Calculated properties

hafnium zirconium niobium oxide Hf2ZrNbO8 (Pmm2, orthorhombic), -1.2% biaxial strain in the (010) plane | MACE-MPA-0 (machine-learned potential) | volume per atom 11.2 Å3/atom
GeZnSSe (P-6m2, hexagonal) | rev-vdW-DF2 | formation energy from the elements -0.25 eV/atom
ordered Hf0.5Zr0.5 (P-6m2, hexagonal), +2% biaxial strain in the (0001) plane | SevenNet-l3i5 (machine-learned potential) | volume per atom 23.3 Å3/atom
ordered CuIn0.5Ga0.5O2 (P-3m1, trigonal) | DFT (PBE) | formation energy from the elements -1.17 eV/atom
cubic ZnTe, +0.8% biaxial strain in the (001) plane | rSCAN | strain energy Es 0.573 meV atom⁻¹ | average in-plane stress (tensile positive) 0.547 GPa
ordered Ti0.5Zr0.5Mo2N3 (P3m1, trigonal) | MACE-MPA-0 (machine-learned potential) | volume per atom 10.4 Å3/atom
vanadium aluminum sulfide V4AlS8 (F-43m, cubic) | DFT (PBE) | volume per atom 17.6 Å3/atom
ZrGeSi2O8 (C2, monoclinic), -1.5% biaxial strain in the (100) plane | GLLB-SC | conduction-band effective mass 0.77 m_e